DFT results

PbCd₂SSe₂ (I4̄m2, #119), lattice fixed to that of Cd₂HgSSe₂ by DFT-LDA (remark: doubtful) -> hole mass (harmonic mean over directions) 0.854 m_e
AgFe₃ (Pm3̄m, #221) by DFT (PBE) -> density of states within about 0.2 eV of the Fermi level 1.133 states/eV per atom, spin polarisation near the Fermi level -71.83 %, elastic constant C11 108.8 GPa, elastic constant C12 132.7 GPa, elastic constant C44 58.88 GPa, largest spin moment on one atom 2.705 μB